Simulation summary

CuBC₄N₄ (copper(I) tetracyanoborate) in P4̄3m, Zn replacing N (ZnN), 1 of 16 replaced | r2SCAN+D3(BJ)-ATM | net spin magnetisation per cell 1 μB | maximum local spin moment 0.748 μB